Simulation summary

At the HSE06 hybrid DFT level, SmRu3B2 (space group P6/mmm) shows a density of states within about 0.4 eV of the Fermi level of 0.463 states/eV per atom, a spin polarisation near the Fermi level of 32.21 % and a largest spin moment on one atom of 5.202 μB.
At the WC level, Cu2TaNb3Sb6 (space group Fmm2) shows a density of states within about 0.4 eV of the Fermi level of 0.578 states/eV per atom.
According to HSE06 hybrid DFT, a neutral Mg vacancy in CaMgCu (space group P31m) (27-atom cell) has a density of states within about 0.4 eV of the Fermi level of 0.481 states/eV per atom.
At the OFR2 level, Hf3Sc3Rh4In6 (space group Amm2) shows a density of states within about 0.4 eV of the Fermi level of 0.552 states/eV per atom.
At the r2SCAN meta-GGA level, a neutral vacant Co site in Cr2Co (space group I4/mmm) (27-atom cell) shows a density of states within about 0.4 eV of the Fermi level of 0.885 states/eV per atom.
According to HSE06 hybrid DFT, a Ga dopant on a Ge site (4-fold site) in La2AgCu4Ge3 (space group P-4m2) (1 in 12) has a density of states within about 0.4 eV of the Fermi level of 0.325 states/eV per atom.
According to DFT (PBEsol), Nb2Pt3 (space group C2/m) has a density of states within about 0.4 eV of the Fermi level of 0.621 states/eV per atom.
According to rVV10, a Mn dopant on a Si site in Nb3Si2 (space group P4/mbm) (1 in 12) has a density of states within about 0.4 eV of the Fermi level of 0.582 states/eV per atom, a spin polarisation near the Fermi level of -6.07 %, a net spin moment of the cell of 1.589 μB and a largest spin moment on one atom of 1.681 μB.
At the HISS level, ZrTiTa2Sn2Te12 (space group P1) shows a density of states within about 0.4 eV of the Fermi level of 0.295 states/eV per atom.
At the r2SCAN meta-GGA level, S substituting for P (site 4 of 5) in Nb8AsP7 (space group Amm2) (1 in 14) shows a density of states within about 0.4 eV of the Fermi level of 0.271 states/eV per atom.
At the DFT-LDA level, neutral Nb on the Te site (site 4 of 8) in NbW2MoTe8 (space group P3m1) (36-atom cell) shows a density of states within about 0.4 eV of the Fermi level of 0.343 states/eV per atom.
According to HSE06 hybrid DFT, L12 MnPt3 (space group Pm-3m) has a density of states within about 0.4 eV of the Fermi level of 0.509 states/eV per atom, a spin polarisation near the Fermi level of 6.80 % and a largest spin moment on one atom of 4.349 μB. In experiments on it, the ordered moment is 3.72 μB (for Mn, Mn site, incompletely ordered alloy, polarized neutron diffraction).
At the DFT-LDA level, YScAl4 (space group F-43m) shows a density of states within about 0.4 eV of the Fermi level of 0.564 states/eV per atom.
At the DFT (PBEsol) level, a neutral Sc vacancy in Sc6In2O (space group Fm-3m) (36-atom cell) shows a density of states within about 0.4 eV of the Fermi level of 0.977 states/eV per atom.
According to HSE06 hybrid DFT, Zn substituting for Cu (next to 8 Cu and 4 Rh) in Rh2Cu5 (space group P-1) (1 in 20) has a density of states within about 0.4 eV of the Fermi level of 0.497 states/eV per atom.
At the AM05 level, HfZrNb2Sn2 (space group I4mm) shows a density of states within about 0.4 eV of the Fermi level of 0.592 states/eV per atom.
At the DFT (PBEsol) level, ScHfPt4In2 (space group P-6m2) shows a density of states within about 0.4 eV of the Fermi level of 0.506 states/eV per atom.
At the HSE06 hybrid DFT level, a Sb dopant on a Si site (site 1 of 2) in Hf5Si4 (space group P41212) (1 in 16) shows a density of states within about 0.4 eV of the Fermi level of 0.394 states/eV per atom.
At the HSE06 hybrid DFT level, a neutral vacant Ca site (next to 12 Al, 1 Ca and 3 La) in Ca3LaAl8 (space group R3m) (48-atom cell) shows a density of states within about 0.4 eV of the Fermi level of 0.435 states/eV per atom.
At the r2SCAN meta-GGA level, YZrCo2 (space group P4/mmm) shows a density of states within about 0.4 eV of the Fermi level of 0.475 states/eV per atom, a spin polarisation near the Fermi level of 35.54 % and a largest spin moment on one atom of 1.339 μB.
According to HSE06 hybrid DFT, cubic FeV2O4 has a density of states within about 0.4 eV of the Fermi level of 0.025 states/eV per atom and a largest spin moment on one atom of 3.403 μB.
According to DFT (PBEsol), Mg4NiZn (space group Fmmm) has a density of states within about 0.4 eV of the Fermi level of 0.412 states/eV per atom.
At the HSE06 hybrid DFT level, a neutral vacant In site (site 3 of 5) in Mg3AgIn12 (space group P4/mmm) (32-atom cell) shows a density of states within about 0.4 eV of the Fermi level of 0.388 states/eV per atom.
According to HSE06 hybrid DFT, CaMgAg5 (space group I-4m2) has a density of states within about 0.4 eV of the Fermi level of 0.291 states/eV per atom.